Calculated properties

At the r2SCAN on HSE06 geometries level, La on Hf's site next to W on Hf's site in HfZrO4 (space group Pc) (polar orthorhombic phase, Hf and Zr in alternate (001) planes, charge -1, spin 1, about C1 symmetry, nucleus: Zr with 7 O at 2.01 to 2.34 Å, 3.44 Å from the atom with the most spin) (remark: not checked against measurements) shows an e²qQ/h (⁹¹Zr) of 18.8 MHz.
At the r2SCAN on HSE06 geometries level, a La–La defect pair (La(Hf)–La(Hf)) in ferroelectric orthorhombic HfO₂ (charge -1, spin 1/2, about C1 symmetry, nucleus: O with 2 Hf at 1.99 to 2.13 Å, 1 O at 2.25 Å and 1 La at 2.58 Å, 2.25 Å from the atom with the most spin) (remark: this charge is never the stable one; the defect's images may have set the spin's place; the electron may be partly the host's own) shows a ¹⁷O quadrupole coupling constant of -6.66 MHz and a N↑ − N↓ in the atom's Voronoi cell of 0.406 electrons.